Crystal & Symmetry & System & Method & Surface energy [J/m2] \\
\hline
Th₂CrN₃ & Immm, orthorhombic & (110) surface & r2SCAN meta-GGA & 1.53 \\